When the etch step (*N)2(*NH)Si(NH2) + H2O(g) → (*N)2(*NH)Si(OH) + NH3(g) (H2O replacing NH2) on amorphous Si3N4 with 4.3 NH2 and 4.3 NH per nm² (at the Si that starts bonded to N at 1.71, N at 1.71, N at 1.81 and N at 1.85 Å, whose 1.71 Å bond breaks, 1.16 nm² cell) is calculated with HSE06-D3(BJ)//r2SCAN+rVV10 (remark: not checked against measurements; one patch of a glass that a learned potential made; one site of one small amorphous model; the surface is metastable, as it has a lower form), the energy change on adsorption of the intact reactant (negative if bound) is -0.42 eV and the ΔE$_{rxn}$ (separated reactants → separated products, best site found) is -0.58 eV.
When the etch step (*Si)(*SiH)2SiF + HCl(g) → (*Si)(*SiH)SiClF + *SiH2 (HCl breaking the Si-Si chain bond) on H-terminated Si(110) (one H per surface Si atom) (simulation box with 1.25 nm² in-plane area) is calculated with RPBE//r2SCAN+rVV10 (remark: not checked against measurements), the energy change on adsorption of the intact reactant (negative if bound) is -0.01 eV and the ΔE$_{rxn}$ from isolated reactants to product is 0.80 eV.
When the reaction PH3(g) → PH2* + H* (dissociative adsorption) at the two atoms of one dimer (bare Si and bare Si) on clean Ge(001)-2×1 terminated by a monolayer of Si (slab model with a 2.56 nm² lateral cell) is calculated with r2SCAN+rVV10 (remark: not checked against measurements), the energy of adsorption before reaction, with negative values for bound states is -1.27 eV and the energy of reaction, from isolated reactants to product is -2.41 eV.
We ran RPBE//r2SCAN+rVV10 on the etch step (*O)3SiCl + HF(g) → (*O)2SiClF + *OH (HF breaking the Si-O back bond) on α-cristobalite SiO$_{2}$(101) at a single-silanol coverage of 4.9 groups/nm² (simulation box with 1.63 nm² in-plane area) (remark: not checked against measurements) and found that its energy change on adsorption of the intact reactant (negative if bound) is -0.34 eV, its ΔE$_{rxn}$ from isolated reactants to product is 1.27 eV and its reaction energy ΔE at the best site identified (product minus isolated reactants) is -0.08 eV.
We ran r2SCAN+rVV10 on the reaction AsH3(g) + CH3* → AsH2* + CH4(g) (exchange with a surface group; the molecule's H atom bonds to the surface group's C atom, and the rest of the molecule stays on the surface) at a surface Ga atom on otherwise adsorbate-free GaAs(110) surface (H bonded to a neighbouring As, A = 1.35 nm² per cell) (remark: not checked against measurements) and found that its energy of adsorption before reaction, with negative values for bound states is -0.74 eV, its energy of reaction between isolated reactants and isolated products is -0.59 eV, its pre-desorption reaction energy, from separated reactants to adsorbed products is -0.80 eV and its desorption energy of the gaseous product is 0.21 eV.
When the reaction Ge-H* + Hf(NMe2)4 → Ge-Hf(NMe2)3* + HNMe2 (ligand exchange on a hydrogen-ended surface) on 2×1-reconstructed Ge(100) with each dimer atom terminated by one H (slab model with a 1.28 nm² lateral cell) is calculated with ωB97M-V//r2SCAN+rVV10 (remark: not checked against measurements), the energy of adsorption before reaction, with negative values for bound states is -0.80 eV, the energy of reaction between isolated reactants and isolated products is -0.55 eV, the pre-desorption reaction energy, from separated reactants to adsorbed products is -0.97 eV and the desorption energy of the gaseous product is 0.42 eV.
We ran RPBE//r2SCAN+rVV10 on the ligand transfer F* + Hacac → acac* + HF, which hands acac to a top Al atom (originally bonded to 3 O and 3 F) on surface-fluorinated α-Al$_{2}$O$_{3}$(0001), 15.3 F nm⁻² (periodic surface cell, 1.37 nm² in area) (remark: not checked against measurements) and found that its energy of adsorption before the reaction step (negative if bound) is 0.29 eV and its energy of reaction from isolated reactants to desorbed products, with the surface in its most stable structure found is 2.43 eV.
We ran ωB97M-V//r2SCAN+rVV10 on the reaction C2H2(g) → C2H2* (addition to dangling bonds; one C atom bonds to the bare site) at a bare Si atom at a step's edge on otherwise H-covered 4H-SiC(000-1) with bilayer steps (a neighbouring Si bears H, 2.62 nm² cell) (remark: not checked against measurements) and found that its energy of adsorption before reaction, with negative values for bound states is -0.25 eV and its energy of reaction, from isolated reactants to product is -1.23 eV.